Computed values

Calculations on Sn incorporated on the Sb sublattice (next to 1 Al and 3 B) in AlBSb₂ (P3m1) (sublattice concentration 1/18) with PET-OMat-S (machine-learned potential) yield a substitutional energy of 0.0 eV.